a single Zr adatom on Rh(100)
functional: r2SCAN+rVV10
remark: the program warned about an electronic state
distance to the nearest Rh atom (at its lowest site): 2.51 Å
height above the clean surface's outermost atom (at its lowest site): 1.70 Å
Bader charge (at its lowest site): 1.41 e
magnitude of its Hirshfeld spin moment (at its lowest site): 0.00 μB